DFT-r2SCAN run on V12ZnSn3 in Pmmm finished: vanadium 3d density of states at the Fermi energy per eV per vanadium atom = 0.61, zinc 3d density of states at the Fermi energy per eV per zinc atom = 0.022, tin 5s density of states at the Fermi energy per eV per tin atom = 0.013, tin 5p density of states at the Fermi energy per eV per tin atom = 0.11
r2SCAN+rVV10 run on FrEuBr3 in Cmcm finished: magnetic moment = 1.40 Bohr magnetons per atom